According to PBEsol, Ge2CO6 (C2) (+1.6% biaxial strain in the (001) plane, other dimensions held) has a strain energy per atom of 2.517 meV per atom and an average in-plane stress (σ<sub>xx</sub> + σ<sub>yy</sub>)/2 (tensile > 0) of 2.453 GPa.